DFT results

- (110)-oriented tetragonal Ba₅In₄Sr₄ surface (No. 87), Ba-terminated, with In beneath: r2SCAN tensile surface stress averaged over directions 0.5 N/m
- rhombohedral O₆Sr₃W (No. 148), F_O, site 18f at 0.03 0.18 0.41, in the growth that favours it most: r2SCAN with HSE06 band edges (remark: further charges may be stable) formation energy with Fermi level in mid gap -0.52 eV
- orthorhombic CsH₅N₂ (No. 62), O_N, site 4c at 0.49 0.25 0.74, in equilibrium with the phases into which the crystal would decompose: r2SCAN with HSE06 band edges formation energy with Fermi level in mid gap -0.03 eV
- DyBi2O4Br (P4/mmm), (001) surface, ending in half a plane of Br over Bi, from the bulk band edges: r2SCAN (remark: 4f levels left out) electron affinity 5.2 eV
- defect chalcopyrite Ga₂Te₄Zn (No. 82), Hᵢ: r2SCAN+rVV10 with HSE06 band edges zero phonon line (electron capture at charge 0) 1.28 eV, relaxation energy (electron capture at charge 0) 1.17 eV
- Sc4SeS2 (R-3m), (0001) surface, ending in Sc over S: r2SCAN outer atoms move out from slab middle (Sc) -0.07 Å
- Ca2CoWO6 (P21/c), (10-1) surface, ending in O over O: r2SCAN+U moment within spheres of topmost atoms (Co) 2.47 μB
- orthorhombic In₂O₅Ti (No. 62), Mg_In, site 4c at 0.17 0.25 0.74: HSE06 (remark: further charges may be stable) transition level above valence band (+2/-1) 1.04 eV, transition level below conduction band (+2/-1) 2.65 eV